Computed values

Q: What does TPSS give for monoclinic MoTiZrSi6 (P2)?
A: The computed E_g is 0.00 eV.

Q: What does DFT-PBE give for simple cubic Bi (Pm-3m) (at 0.5 GPa)?
A: The density of states at the Fermi level is 0.576 states/eV per atom, the mean carrier speed at the Fermi energy is 16.58 10⁵ m/s, the isotropic shear modulus μ (Hill approximation) is 16.93 GPa, the modulus of elasticity (Hill average) is 45.46 GPa, the C11 is 124.4 GPa and the C12 is 10.13 GPa.
As measured, Bi (R-3m) at ambient pressure has a shear modulus of 12 GPa and a Young's modulus of 31.7 GPa (298 K).

Task: estimate the GW (G0W0@PBE) result for sphalerite-type cadmium telluride.
Answer: computed lowest direct bandgap 1.268 eV
As measured, it has a band gap of 1.5 eV (bulk).

Q: What does DFT-PBE give for SnSi2 (P-3m1)?
A: The cell volume per atom is 25.3 Å³ per atom.